{"formula": "hydroxylated monoclinic HfO2(-111), with 2.3 terminal OH and 2.3 bridging OH per nm²", "case": "surface O atom (bonded to 3 Hf, and to Sn of the adsorbate; 1.3 Å below the adsorbate-free surface's top heavy atom) beside the adsorbed product of the step O-Sn(NMe2)3* + H2O → O-Sn(NMe2)2(OH)* + HNMe2 (earlier: Sn(NMe2)4 binds at O-H and loses NMe2 as HNMe2), coverage 0.76 per nm²", "xc": "r2SCAN on r2SCAN+rVV10 geometries", "remark": "the product may have lower forms", "ground-state QTAIM charge of O [e]": -1.35, "final-state partial charge on O from Bader analysis, including the charge of the core hole [e]": -0.83}